bare ruthenium(0001), reaction [C5H7O2]* + HfCp2Me2 → Me* + [C5H7O2]Hf(C5H5)2Me* (HfCp2Me2 = bis(cyclopentadienyl)dimethylhafnium) at a full inhibitor layer of acetylacetone (enol) (bound by Hacac → C5H7O2* + ½ H2; 2.5 per nm²), 1.57 nm² cell | r²SCAN+rVV10 (remark: other bonds change too) | QTAIM charge of the reacting Ru atom at the transition state 0.11 e | QTAIM charge of the reacting O atom at the transition state -1.21 e | QTAIM charge of the reacting Hf atom at the transition state 2.18 e | QTAIM charge of the reacting C atom at the transition state -0.43 e
bare tungsten(110), reaction Hf(NMe2)4 → Hf(NMe2)3* + NMe2* (Hf(NMe2)4 = tetrakis(dimethylamido)hafnium) at a full inhibitor layer of butanethiol (bound by BuSH → C4H9S* + ½ H2; 6.1 per nm²), less one molecule per cell,, 1.48 nm² cell | r²SCAN+rVV10 (remark: not checked against measurements; from a constrained structure, not a true saddle; the reference layer relaxed to a lower form) | E_TS − E(separated reactants) 4.89 eV | energy barrier with respect to the adsorbed state 5.55 eV | increase in TS energy caused by the inhibitor, relative to the uninhibited surface, each at its best site 8.47 eV